First-principles data

Crystal; Symmetry; Functional; ρ [g/cm3]; E_compound − E_competing phases [meV atom⁻¹]; Energy of cohesion [eV atom⁻¹]
ScSi2O6; P-1; r2SCAN; 3.01; 34; 6.46
Rb2AuBi; Cmcm; r2SCAN; 6.01; -35; 2.31
B2 Ca1 Hf1 O6; No. 148; r2SCAN; 4.97; -2; 6.98
Bi1 La1 S5 Sn1; No. 62; r²SCAN+rVV10; 5.10; 84; 4.27